Crystal  Symmetry  Theory  Volume per atom [Å^3/atom]
rhombohedral SrLaCoSbO6  No. 146  r²SCAN+U  13